Calculated properties

compound & space group & case & theory & on-site force constant of Zn (stiffest direction) [eV/Å²] \\
\hline
ZnInGaO4 & R3m & ordered model & r²SCAN & 11.0 \\